Simulation summary

DFT-PBEsol run on zinc-blende aluminium arsenide in F-43m, hydrogen atom occupying an arsenic lattice site, charge state +2, H relaxed off-center finished: d(H–Al) for the 2 closest Al neighboring H or its starting site = 1.92 Å, k_stretch(H–Al) for the 2 nearest Al neighbouring H or its starting site = 0.6 eV/Å², d(H–Al) for the 3rd–4th closest Al atoms among the neighbours of H and of its original site = 3.65 Å, H–Al stretching force constant for the 3rd to 4th nearest Al among the neighbors of H and of its initial site = -0.2 eV/Å²
DFT-r2SCAN run on wurtzite aluminium nitride in P6₃mc, hydrogen atom occupying a nitrogen lattice site, net charge +2 e finished: H–Al interatomic distance (3 closest Al neighbours) = 2.01 Å, spring constant along the H–Al axis for each of the 3 nearest Al atoms = -0.7 eV/Å², H–Al distance (4th nearest Al atom) = 2.75 Å, H–Al stretching force constant for the 4th nearest Al atom = -0.7 eV/Å²